Calculated properties

[ωB97X-D3(BJ)] product complex of V(N(CH3)2)4 + SiH4 → V(N(CH3)2)3(SiH3) + HN(CH3)2 (gas-phase silylation), doublet state: H–N distance (bond formed in the reaction) = 1.01 Å, MBO(H–N) for the bond formed during the reaction = 0.94
[ωB97X-D3(BJ)] the transition state of the gas-phase protolysis Co(Me-amd)2 + N2H4 → Co(Me-amd)(NH2NH) + HMe-amd, quartet path; HMe-amd: N,N'-dimethylacetamidine, Me-amd: N,N'-dimethylacetamidinate: forming H–N bond length = 1.24 Å, Mayer's bond order for the nascent hydrogen-nitrogen bond = 0.51
[ωB97X-D3(BJ)] transition state for the gas-phase protolysis reaction SiH3N(CH3)2 + (CH3)3CNH2 → SiH3NHC(CH3)3 + HN(CH3)2, on the singlet surface: forming H–N bond length = 1.23 Å, Mayer's bond order for the nascent hydrogen-nitrogen bond = 0.52
[ωB97X-D3(BJ)] addition reaction WOF4 + N2H4 → W(NH2NH)(OH)F4 in the gas phase: distance in the product between the formerly bonded H and N atoms = 3.37 Å, Mayer bond order (MBO) of the newly formed W–N bond in the product = 1.58, Mayer bond order (MBO) of the newly formed H–O bond in the product = 0.94